Calculated properties

BaIr4Si4 [I4/m], (001) surface, 8.2 Å film | HSE06 | WF 4.41 eV
Sn5Se4 [P21/c], (010) surface, 8.5 Å film | PBEsol | WF 4.51 eV
monoclinic Pt3Sn4 [#12], (110) slab, d_slab = 8.0 Å | LDA | WF 4.75 eV
tetragonal MoNb4 [#87], (110) slab, d_slab = 20.6 Å | HSE12 | WF 3.69 eV
tetragonal Ir4Rh [#87], (110) slab, d_slab = 4.3 Å | PBEsol | WF 5.20 eV
tetragonal LaNi4Si2 [#140], (101) slab, d_slab = 5.1 Å | r2SCAN+rVV10 | WF 3.47 eV
Ni2Au3CuSn6 [P-31m], (11-20) surface, 10.7 Å film | vdW-DF-cx | WF 4.47 eV
tetragonal Rh5SiZn4 [#123], (101) slab, d_slab = 8.7 Å | HSE06 | WF 3.97 eV
Ta4W3 [Cm], (010) surface, 6.4 Å film | HSEsol | WF 4.18 eV
tetragonal MoNb2Zn [#123], (110) slab, d_slab = 6.9 Å | optB86b-vdW | WF 4.75 eV
hexagonal Rh3W [#194], (10-10) slab, d_slab = 9.4 Å | PBEsol | WF 4.96 eV
BaSrGe3 [Cmcm], (001) surface, 6.3 Å film | PBEsol | WF 3.23 eV
tetragonal Pt8V [#139], (110) slab, d_slab = 17.6 Å | HSE06 | WF 5.40 eV
tetragonal Fe2GaTi3 [#123], (110) slab, d_slab = 4.1 Å | r2SCAN | WF 4.22 eV
Ti3MoAl2 [P-3m1], (11-20) surface, 8.9 Å film | PBEsol | WF 4.60 eV
AuAl2, (311) film, about 13 Å thick | r2SCAN | WF 4.68 eV
hexagonal CuInY [#189], (10-10) slab, d_slab = 6.4 Å | r2SCAN | WF 3.22 eV
CaPtAl, (100) film, about 7 Å thick, with Sn for the outermost Al | HSE06 | WF 4.03 eV
orthorhombic CaSe6Sn4 [#35], (100) slab, d_slab = 8.7 Å | PBEsol+D3 | WF 4.81 eV
monoclinic Cu6GeZn5 [#10], (001) slab, d_slab = 12.7 Å | PBEsol | WF 4.77 eV
tetragonal OSb2Sr4 [#107], (100) slab, d_slab = 12.3 Å | AM05 | WF 2.11 eV
HfSi, (001) film, ~8 Å thick, outermost Hf replaced by Ta | PBEsol | WF 4.42 eV
TiMoC, (110) film, about 8 Å thick, with Zr for the outermost Ti | HSE06 (remark: doubtful) | WF 2.90 eV
AlFe3, (10-10) film, ~9 Å thick ({10-10} of the parent hexagonal lattice), outermost Fe replaced by Ni | HSE06 (remark: doubtful) | WF 4.51 eV